Simulation summary

formula	space group	system	method	remark	result	measured
ZrSi2-type HfSi2	-	under an applied pressure of 4 GPa	LDA (VWN)	-	D(E) averaged from about 0.2 eV below to about 0.2 eV above E_F 0.233 states/eV per atom	-
monoclinic Ag2ZnTiS3Te	Cm, #8	-	DFT-r2SCAN	-	CBM effective mass 1.30 m0	-
In2S2Te	R3m	-	vdW-DF2	-	cell volume per atom 29 Å³/atom	-
rhombohedral Ga2Y3N5	R3m, #160	-	DFT (LDA)	-	harmonic average of the effective mass of holes over crystal directions 4.187 m0	-
tetragonal SrMgAl3	I-4m2, #119	-	PET-MAD-S 1.6 (machine-learned potential)	-	cell volume per atom 24 Å³/atom	-
NbPt2	I4/mmm	-	DFT-HSE06	doubtful: it includes the strain energy of another functional's geometry	E_form -0.9 eV per atom	-
tetragonal ordered AlP0.2As0.8	I-4m2, #119	-	DFT-r2SCAN	doubtful	CBM effective mass 0.32 m0	-
NaIrSe2	R3m	on the lattice of NaIrS2	DFT-r2SCAN	-	mean nearest-neighbour (NN) spacing 2.549 Å; average nearest-neighbor distance at the 3-coordinate Se site 2.462 Å	-
monoclinic InCuSnS3	P2_1/m, #11	-	DFT-r2SCAN	-	harmonic average of the effective mass of holes over crystal directions 0.603 m0; Voigt–Reuss–Hill shear modulus 14.46 GPa; VRH Young's modulus 39.12 GPa; Hill-averaged Poisson ratio 0.353; longitudinal sound velocity v_l (polycrystalline) 3.497 km/s	-
tetragonal CO2	P4_2/mnm, #136	under an applied pressure of 4 GPa	rVV10	-	lowest optical-branch frequency at the BZ center (negative for an imaginary mode) 144.5 1/cm	-
Ti3Ni2Zn3	P-62m	-	MACE-MPA-0 (machine-learned potential)	-	stiffness matrix element C44 53.86 GPa; Hill-averaged Poisson ratio 0.327; longitudinal sound velocity v_l (polycrystalline) 5.198 km/s; polycrystalline shear wave velocity 2.635 km/s; Debye temperature derived from elastic moduli 359.6 K	-
hexagonal ZrMoSi	P-62m, #189	-	DFT-PBEsol	-	lowest optical-branch frequency at the BZ center (negative for an imaginary mode) 118.0 1/cm	-
rhombohedral In3Ga2N4As	R3m, #160	-	DFT-HSE06	without LO-TO splitting	highest phonon wavenumber at q = 0 (without LO–TO splitting) 671 1/cm	-
CdB2GeO6	R-3	-	DFT-PBEsol	without LO-TO splitting	highest phonon wavenumber at q = 0 (without LO–TO splitting) 1226 1/cm	-
CaAl2O4	P21/m	-2.4% uniaxial strain along [100]	DFT-PBEsol	without LO-TO splitting	highest phonon wavenumber at q = 0 (without LO–TO splitting) 725 1/cm	-
trigonal ordered GaSb0.75As0.25	P3m1, #156	-	DFT-HSE06	-	calculated band gap 0.0 eV	GaSb0.75As0.25 (alloy, F-43m): band gap 0.68 eV (polycrystal, 300 K, optical)